We ran DFT-LDA on IrCu5 (P4/mmm) and found that its E$_{form}$ is 0.09 eV/atom.
We ran DFT (r2SCAN) on Fe$_{9}$Al$_{2}$Ge (P$\bar{3}$m1) and found that its polycrystalline transverse sound velocity is 3.122 km/s and its elastic Debye temperature θ$_{D}$ is 452.7 K.